DFT results

Compound, Space group, System, measured, Theory, Reflectance R at λ = 589 nm [%], Refractive index at 589 nm, k (589 nm), Refractive index at 193 nm, k (193 nm)
Sn₆S₂PoTe₃, C2/m, uniaxial strain ε = +0.75% along [010], -, r2SCAN, 67.10, 4.172, 4.897, 1.234, 1.513
MgSiO₃ post-perovskite, -, at p = 4.5 GPa, MgSiO3 (enstatite) at ambient pressure: refractive index 1.65 (approximate average index), r2SCAN, 7.542, 1.757, 0.000, 1.968, 0.031